First-principles data

* CdSiN2 (space group R3m, rhombohedral), Ag-for-Cd substitution, 1 in 7: PBE M_tot per cell 1.074 μ_B, highest spin magnetic moment among all atomic sites 0.159 μ_B
* TiS2, neutral S vacancy in a sheet, 48-atom cell: PBE (remark: doubtful: the moment doesn't fit the electron count, so bands are partly filled on this k-mesh) M_tot per cell 0.835 μ_B, highest spin magnetic moment among all atomic sites 0.061 μ_B
* ilmenite-type zinc metastannate, Cu-for-Zn substitution, 12.5% Cu: PBE M_tot per cell 1 μ_B, highest spin magnetic moment among all atomic sites 0.621 μ_B
* AlIn2P2Sb (space group I-4m2, tetragonal), Pb-for-In substitution, 1 in 10: PBE (remark: doubtful) M_tot per cell 0.241 μ_B, highest spin magnetic moment among all atomic sites 0.021 μ_B
* tantala (space group Pmmn, orthorhombic), N-for-O substitution (site 2 of 3), 10% N: PBE M_tot per cell 1 μ_B, highest spin magnetic moment among all atomic sites 0.319 μ_B
* NbPb2ScO6 (space group Amm2, orthorhombic), N-for-O substitution (next to 1 Nb, 1 Pb and 1 Sc), 16.7% N: r²SCAN M_tot per cell 1 μ_B, highest spin magnetic moment among all atomic sites 0.290 μ_B
* Cd3SSe2 (space group P3m1, trigonal), neutral Cd vacancy (site 3 of 6), 36-atom cell: WC (remark: doubtful: the moment doesn't fit the electron count, so bands are partly filled on this k-mesh) M_tot per cell 1.465 μ_B, highest spin magnetic moment among all atomic sites 0.243 μ_B
* calcium pyroniobate (space group Fd-3m, cubic), Zr-for-Nb substitution, 1 in 8: PBE (remark: doubtful) M_tot per cell 0.000 μ_B, highest spin magnetic moment among all atomic sites 0.000 μ_B
* Al3Ga2In3N8 (space group P3m1, trigonal), neutral N vacancy (next to 1 Ga and 3 In), 48-atom cell: PBE (remark: doubtful) M_tot per cell 0.440 μ_B, highest spin magnetic moment among all atomic sites 0.048 μ_B
* lithium cobalt phosphate (space group I-4, tetragonal), neutral Co-on-P antisite defect, 35-atom cell: PBEsol (remark: doubtful) M_tot per cell 15 μ_B, highest spin magnetic moment among all atomic sites 2.561 μ_B
* InGaS2 (space group P-6m2), neutral In vacancy, 32-atom cell: LDA (remark: doubtful) M_tot per cell 0.448 μ_B, highest spin magnetic moment among all atomic sites 0.162 μ_B
* wurtzite cadmium selenide (space group P6_3mc, hexagonal), neutral Cd vacancy, 36-atom cell: LAK (remark: doubtful: the moment doesn't fit the electron count, so bands are partly filled on this k-mesh) M_tot per cell 1.25 μ_B, highest spin magnetic moment among all atomic sites 0.191 μ_B
* Ca3AsCl3 (space group Pm-3m, cubic), O-for-Cl substitution, 1 in 12: WC (remark: doubtful) M_tot per cell 0.185 μ_B, highest spin magnetic moment among all atomic sites 0.022 μ_B
* wulfenite (PbMoO4) (space group I41/a), Nb substituting for Mo, 1 in 4: PBE (remark: doubtful) M_tot per cell 0.481 μ_B, highest spin magnetic moment among all atomic sites 0.048 μ_B
* NbTaLi2O6 (space group R3, rhombohedral), Hf-for-Nb substitution, 1 in 4: PBE (remark: doubtful) M_tot per cell 0.998 μ_B
* Nb2LiNaO6 (space group R3, rhombohedral), neutral Li-on-Nb antisite defect (site 1 of 2), 40-atom cell: SCAN M_tot per cell 4 μ_B, highest spin magnetic moment among all atomic sites 0.721 μ_B
* low quartz (silicon dioxide), N-for-O substitution, 5.56% N: LDA M_tot per cell 1 μ_B, highest spin magnetic moment among all atomic sites 0.688 μ_B
* Zr2PbBaO6 (space group Pmm2, orthorhombic), Bi-for-Pb substitution, 1 in 4: LDA (remark: doubtful) M_tot per cell 0.481 μ_B, highest spin magnetic moment among all atomic sites 0.206 μ_B
* ilmenite-type lithium tantalate, neutral Li vacancy, 40-atom cell: PBE M_tot per cell 0.999 μ_B, highest spin magnetic moment among all atomic sites 0.062 μ_B
* SnHfS4 (space group P3m1, trigonal), Cl-for-S substitution (site 3 of 4), 1 in 16: r²SCAN (remark: doubtful) M_tot per cell 0.333 μ_B, highest spin magnetic moment among all atomic sites 0.062 μ_B
* TiNbCo4 (space group F-43m), neutral Nb vacancy, 24-atom cell: PBE (remark: doubtful) M_tot per cell 9.981 μ_B
* Hf2GeSiO8 (space group I-4, tetragonal), In-for-Hf substitution (site 1 of 2), 1 in 4: AM05 M_tot per cell 1 μ_B, highest spin magnetic moment among all atomic sites 0.084 μ_B
* c-boron nitride, neutral N interstitial, 32-atom cell: PBE M_tot per cell 1 μ_B, highest spin magnetic moment among all atomic sites 0.174 μ_B
* In3GaSe3S (space group P3m1), As substituting for Se (site 2 of 3), 1 in 12: PBE+D3(BJ) (remark: doubtful) M_tot per cell 0.211 μ_B, highest spin magnetic moment among all atomic sites 0.022 μ_B
* tetragonal zirconium dioxide, Nb-for-Zr substitution, 1 in 8: PBEsol M_tot per cell 1 μ_B, highest spin magnetic moment among all atomic sites 0.718 μ_B
* MgZn2O3 (space group Cmc21), N substituting for O (site 2 of 3), 16.7% N: LDA (remark: doubtful) M_tot per cell 0.226 μ_B, highest spin magnetic moment among all atomic sites 0.096 μ_B
* CaCrF4 (space group I4/mcm), Cl substituting for F, 1 in 16: LDA M_tot per cell 16 μ_B, highest spin magnetic moment among all atomic sites 3.987 μ_B
* Al2GaN3 (space group P-3m1, trigonal), neutral N vacancy (next to 3 Al and 3 Ga), 24-atom cell: PBEsol (remark: doubtful) M_tot per cell 0.122 μ_B, highest spin magnetic moment among all atomic sites 0.006 μ_B
* B3N2P (space group R32, rhombohedral), C-for-N substitution (site 2 of 2), 1 in 12: PBE+D3(BJ) (remark: doubtful: the moment doesn't fit the electron count, so bands are partly filled on this k-mesh) M_tot per cell 0.556 μ_B, highest spin magnetic moment among all atomic sites 0.124 μ_B
* tetragonal barium peroxide (space group I4/mmm, tetragonal), Cl-for-O substitution, 10% Cl: PBE M_tot per cell 0.998 μ_B, highest spin magnetic moment among all atomic sites 0.550 μ_B
* SnSe2O6 (space group Pa-3), Al substituting for Sn, 1 in 4: revTPSS M_tot per cell 1 μ_B, highest spin magnetic moment among all atomic sites 0.088 μ_B
* potassium tetrachloropalladate (space group P4/mmm, tetragonal), neutral Pd vacancy, under +0.75% of biaxial strain in the (001) plane, 28-atom cell: PBEsol M_tot per cell 2 μ_B, highest spin magnetic moment among all atomic sites 0.242 μ_B